Crystal	Symmetry	Case	Method	Remark	Result
clean W(110) surface	-	reaction HfCl4 → HfCl3* + Cl* at a full inhibitor layer of pentanenitrile (bound by BuCN → C5H8N* + ½ H2; 2.7 per nm²), supercell area of 1.48 nm²	r²SCAN+rVV10	not checked against measurements; the top may be a constrained point on the way into the layer	apparent barrier (transition state vs. separated reactants) -0.30 eV; ΔETS = ETS(with inhibitor) − ETS(without inhibitor), best site on each surface 2.72 eV
cobalt metal	P6_3/mmc	isolated [0001] wire in vacuum, 0.45 nm in diameter,, periodic cell containing 6 atoms	PBEsol	this method missed its lab check on elements' work functions	electron work function 4.25 eV
polar orthorhombic (Pca21) ZrO2 with Ta on 12.5% of the cation sites and N on 6.25% of the anion sites	-	stress-free, one quasi-random Zr28Ta4O60N4 cell, single domain, axis 1 the long one and 3 along the polarization as counted from fluorite	r2SCAN	not checked against measurements	stiffness tensor element c11 352 GPa; stiffness tensor element c22 397 GPa; stiffness tensor element c33 398 GPa; stiffness tensor element c23 132 GPa; stiffness tensor element c13 102 GPa; stiffness tensor element c12 130 GPa
hafnium zirconate	Pc	strontium-for-hafnium substitution (Sr_Hf), ferroelectric orthorhombic phase with alternating (001) planes of Hf and Zr, q = -2	r2SCAN	such values missed their lab check	initial-state O 1s BE shift vs. pristine bulk (one atom at 2.3 Å from the defect center, lower-valued of 2 distinct environments there) -0.83 eV; O 1s BE shift vs. defect-free bulk in the initial-state approximation (single atom 2.3 Å from the defect centre, higher-valued of 2 environments at this distance) -0.70 eV; initial-state O 1s BE shift vs. pristine bulk (one atom at 2.4 Å from the defect center, lower-valued of 2 distinct environments there) -0.70 eV; O 1s BE shift vs. defect-free bulk in the initial-state approximation (single atom 2.4 Å from the defect centre, higher-valued of 2 environments at this distance) -0.64 eV; initial-state ΔBE(O 1s) w.r.t. perfect crystal (one atom at r = 2.5 Å from defect center, 3rd highest value of 3 site types at this r) -0.75 eV; initial-state O 1s core-level binding energy shift relative to the pristine crystal for an atom 2.5 Å from the defect center (2nd highest value among 3 inequivalent site types at that distance) -0.66 eV
gaseous SiCp	-	name: (cyclopentadienyl)silicon	binary-encounter-Bethe (BEB) theory on Hartree-Fock orbitals with an ωB97M-V threshold	not checked against measurements	total electron-impact ionization cross section at 8 eV 0.768 Å²; total electron-impact ionization cross section at 10 eV 1.53 Å²; total electron-impact ionization cross section at 12 eV 2.83 Å²; total electron-impact ionization cross section at 15 eV 4.63 Å²; total electron-impact ionization cross section at 20 eV 7.62 Å²; total electron-impact ionization cross section at 30 eV 11.8 Å²
antipolar o-ZrO2 (100) film (Pbca, freestanding, 6 cation layers thick)	-	Miller indices referred to a 10.1 × 5.3 × 5.1 Å cell, under +3% biaxial strain, clean surfaces	r²SCAN+rVV10	not checked against measurements; it may have no barrier to the lower form; only metastable; the k-mesh can miss a band edge	mean ionization potential (IP) of the top and bottom surfaces 7.43 eV; χ (mean of both faces) 3.65 eV; calculated band gap Eg (counting any surface states) 3.78 eV
α-cristobalite SiO2(101) surface with 4.9 single silanol groups per nm²	-	O atom (in CF2O; bonded to C, and to Si of the surface) of reacted COF2 (turned into CHF2O2 (with OH from the slab, on Si)), 0.61 nm⁻² coverage	r²SCAN on r²SCAN+rVV10 geometries	other products may be lower	net Bader charge of the oxygen atom in the ground state -1.43 e; final-state Bader charge of O, including the core-hole charge -0.79 e; Bader electrons gained by the adsorbate upon core-hole creation (overestimates the charge transfer) 0.27
corundum (aluminum(III) oxide)	-	nickel in an interstitial position (Ni_i), charge 0, atom: O with 1 Ni at 1.84 Å and 3 Al at 1.84 to 1.91 Å, 1.8 Å from the defect	r2SCAN	-	net Bader charge on O in the ground state -1.55 e; shift in the QTAIM atomic charge of O from its value in the defect-free crystal 0.13 e
elemental iron	Im-3m	under (110)[1-10] shear, all other stress components relaxed	RPBE	functionals differ widely for this metal	true (Cauchy) shear stress when sheared by 1.4% 0.83 GPa; true (Cauchy) shear stress when sheared by 3.5% 1.99 GPa; true (Cauchy) shear stress when sheared by 7% 3.59 GPa; true (Cauchy) shear stress when sheared by 10.5% 5.11 GPa; true (Cauchy) shear stress when sheared by 14% 6.43 GPa; true (Cauchy) shear stress when sheared by 15.8% 6.85 GPa
t-phase ZrO2 (space group P42/nmc) with 6.25 cation% Ti	-	+2% biaxial strain relative to the polar phase's (111) plane, lowest-energy orientation for this phase, one Zr30Ti2O64 SQS cell	PBEsol	not checked against measurements	smallest of the three pseudocubic lattice parameters 5.071 Å; second-longest pseudocubic lattice parameter 5.093 Å; largest pseudocubic lattice parameter 5.231 Å
elemental silicon	Fd-3m	rhodium impurity on a silicon site at a pure-edge Lomer dislocation, Burgers vector 1/2⟨110⟩, line along ⟨110⟩, glide plane (001), core structure: 5/7 ring, one defect per 15.4 Å of line	r2SCAN	the crystal between the cell's cores is strongly sheared	Rh nearest-neighbour distance at the dislocation core (q = -1) 2.24 Å; q_Löwdin(Rh) at the dislocation core, defect charge q = -1 0.17 e; distance from the dislocation core center to the most stable site, q = -1 4.7 Å; excess Voronoi volume, in the undecorated dislocation core, of the lowest-energy site for defect charge -1 1.9 %
reaction TiF* + H* → Ti* + HF* on Si-terminated C49-TiSi2(021) (axes a < c < b)	-	-	harmonic transition-state theory on rev-vdW-DF2	this method missed its lab check on barriers; only an estimate, as no saddle converged	lg(kf/s⁻¹) at 200 °C, site-normalised, unit coverages -17.2; lg(kf/s⁻¹) at 300 °C, site-normalised, unit coverages -12.0; lg(kf/s⁻¹) at 400 °C, site-normalised, unit coverages -8.3; lg(k_rev/s⁻¹) at 300 °C, site-normalised, unit coverages 8.5
a single Al adatom at an A step (with a square microfacet) of Pt(111)	-	-	transition-state theory on r²SCAN+rVV10 with PBEsol's prefactor	this method missed its lab check on barriers; the slab's magnetism may be an artefact	adatom jump rate per path on the terrace at 25 °C 2e+08 s⁻¹; adatom jump rate per path on the terrace at 100 °C 1.5e+09 s⁻¹; adatom jump rate per path on the terrace at 250 °C 1.5e+10 s⁻¹; adatom jump rate per path on the terrace at 400 °C 5.3e+10 s⁻¹
reaction Hf(N(CH3)2)2(NH)* → Hf(N(CH3)2)(NH)* + N(CH3)2* on Hf/N-terminated HfN(100)	-	-	r²SCAN+rVV10//rev-vdW-DF2	the same calculation in rev-vdW-DF2 missed its lab check; the program warned about an electronic state	forward activation barrier from the adsorbed reactant 1.56 eV
sp²-bonded a-BN	-	one Ar atom, most stable site in a single supercell, center 3.17 Å from the nearest unperturbed host atom, shortest guest–host distance d(Ar–B) = 3.17 Å	r²SCAN+rVV10	not checked against measurements; the glass is a bond-switching model	gas insertion energy E_ins (w.r.t. the free gas, negative for binding) -0.37 eV; zero-point energy correction to the solution energy 0.01 eV
gaseous [AlF3]2	-	name: aluminium trifluoride dimer	r²SCAN-D4//ωB97X-D3(BJ)	not checked against measurements	EA (vertical) 0.17 eV; AEA with rearrangement upon electron attachment 1.29 eV; vertical detachment energy of the rearranged anion 4.13 eV
In-Zn-O in the amorphous phase (In:Zn at. ratio 1:3)	-	Zn atom (bonded to 4 O; to 3 O without the defect; 2.80 Å from the defect) at an O vacancy holding one H (charge +1; as H on metal; the missing O was bonded to 1 In and 3 Zn; nearest metals Zn at 1.9 Å, In at 2.1 Å, Zn at 2.3 Å, Zn at 2.8 Å and Zn at 3.2 Å)	r2SCAN	such values missed their lab check; a learned potential made the glass	⁶⁷Zn quadrupolar coupling constant C_Q -35.1 MHz; asymmetry ηQ of the quadrupole coupling tensor 0.67
Nb	Im-3m	free-standing 0.79 nm diameter [100] nanowire, 9 atoms per repeat	r2SCAN	-	broken-bond fraction of the ideal bulk-truncated structure (bulk bonds ≤ 3.45 Å) 35 %; fraction of atoms with CN < CN_bulk in the ideal bulk-truncated structure 89 %
In-Ga-O in the amorphous phase (In:Ga at. ratio 3:1)	-	In atom (bonded to 5 O; 3.67 Å from the defect) at an O vacancy (charge +2; the missing O was bonded to 4 In; nearest metals In at 2.0 Å, In at 2.2 Å, In at 2.3 Å, In at 3.0 Å and Ga at 3.2 Å)	r2SCAN	not checked against measurements; a learned potential made the glass; without the cell's charged background, about 0.2 eV higher per unit of positive charge; with the core hole its sign may differ	In 1s binding energy shift in the initial-state approximation, relative to the In mean in the pristine film 0.66 eV; initial-state In 1s core-level shift (CLS) from the same atom's binding energy in the pristine structure 0.54 eV
clean (10-10) surface of GaN	-	reaction AlCl3(g) → AlCl2* + Cl* (dissociative adsorption; AlCl2 goes to the Ga atom and Cl to the N atom) at two bonded surface atoms (bare Ga and bare N), surface supercell of 1.32 nm²	r²SCAN+rVV10	-	ZPE shift of the forward reaction barrier, from the adsorbed state -0.06 eV; ZPE(TS) − ZPE(separated reactants) -0.02 eV; zero-point energy correction to the adsorption energy before reaction 0.04 eV; ZPE(product) − ZPE(separated reactants) 0.00 eV
ScAl7N8	Cm	interstitial As, an ordered alloy	r2SCAN	the guest may have taken a host atom's site	QTAIM charge of the As atom with the defect in the -3 charge state -2.28 e
bare Cu(111)	-	pentakis(dimethylamido)tantalum adsorbed on a full inhibitor layer of acetylacetone (enol) (bound by Hacac → C5H7O2* + ½ H2; 2.7 per nm²), less one molecule per cell,, 1.48 nm² cell	transition-state theory on optB88-vdW//r²SCAN+rVV10	not checked against measurements; with estimated vibrations	activation energy for molecular desorption from the Arrhenius equation at 250 °C 1.09 eV; decadic logarithm of the molecular desorption rate constant in s⁻¹ at 150 °C 6.7; decadic logarithm of the molecular desorption rate constant in s⁻¹ at 250 °C 9.2; decadic logarithm of the molecular desorption rate constant in s⁻¹ at 350 °C 10.8
gas-phase dissociative ionization e⁻ + C3H8 → nPr⁺ (rearranged) + H + 2 e⁻	-	parent molecule: propane	ωB97M-V//ωB97X-D3(BJ)	-	0 K thermochemical limit for the reaction 11.37 eV
Si-C bond breaking by HF2⁻ in the water-solvated Si(OSiH3)2(OH)-CH3 cluster model of a low-permittivity organosilicate	-	with 3 extra explicit water molecules and 1 M etchant, via an associative route	PBE0-D3(BJ)/SMD//B3LYP-D4	this method missed its lab check	ΔG‡(25 °C, largest rise from reactants or any earlier minimum) 164.8 kJ/mol; log10 of the pseudo-first-order Eyring rate constant per bond in s⁻¹ at 25 °C and 1 mol/L etchant -16.1
shorted MIM capacitor with a wurtzite Al0.67Sc0.33N(0001) dielectric and Pt(111) electrodes	-	8 cation planes thick, ordered alloy with zigzag chains of the rarer cation, fcc Pt strained to fit the film, abrupt single-domain model, with 1/3 N added for each outermost cation at its top interface, polarized toward the top interface	HSE06 band edges on the r²SCAN+rVV10 line-up	this method missed its lab check	electron Schottky barrier height with polarization pointing away from the interface 2.16 eV; n-type Schottky barrier with polarisation pointing towards the interface 2.52 eV; hole Schottky barrier height with polarization pointing away from the interface 2.06 eV; hole SBH at the interface on the head side of the polarization vector 1.70 eV
aqueous [RhCl6]³⁻	-	octahedral, singlet	B3LYP-D4/C-PCM with no outer waters	-	highest harmonic vibrational frequency 267 cm⁻¹
yttrium zinc germanide (YZnGe)	P6_3/mmc	-	r2SCAN	-	unit-cell edge length a 4.189 Å; unit cell dimension c 15.892 Å
gaseous AlI3	-	-	ωB97X-D3(BJ)	-	dipole moment 0.01 D
Ir	Fm-3m	free-standing 1.16 nm thick (100) film, 6 atomic layers, with 6.7 F atoms/nm² adsorbed in an ordered layer on the top face	RPBE on rescaled r²SCAN geometries	not checked against measurements	fluorine adsorption energy ΔE_ads per adatom (referenced to ½ F2, negative if favorable, without zero-point correction) -2.35 eV
polar orthorhombic (Pca21) HfO2 with Sr on 3.12% of the cation sites and compensating vacancies on 1.56% of the O sites	-	(111) film at 0% biaxial strain, one quasi-random Hf31SrO63 cell, uniform polarization reversal with oxygen crossing the cation planes, through Pbcm	r2SCAN	not checked against measurements	switching barrier Eb 173.0 meV per formula unit; energy difference between the reversed and initial states at fixed dopant positions -0.1 meV per formula unit; spontaneous polarization Ps (half the switched charge along c) 67.1 μC/cm2
fragmentation of adsorbed SiI3N(CH3)2 into N(CH3)2 and SiI3 adspecies on Si-terminated Mo3Si(110)	-	-	harmonic transition-state theory on RPBE//rev-vdW-DF2	an adsorbate has partly split; the reactant is unbound in this method, so this means little	log10 of the forward rate constant in s⁻¹ at 200 °C 10.8; log10 of the forward rate constant in s⁻¹ at 300 °C 11.2; log10 of the forward rate constant in s⁻¹ at 400 °C 11.5
initially bare Ge(100), with buckled dimers (p(2×2)), after adsorbing 12.5 Br per nm²	-	removal of one surface atom as GeBr2(g), 1.28 nm² cell	RPBE//r²SCAN+rVV10	not checked against measurements; a rebuilt layer, which a real surface needn't reach; an upper bound	removal energy at the easiest site found, with any ligands taken from the surface 0.36 eV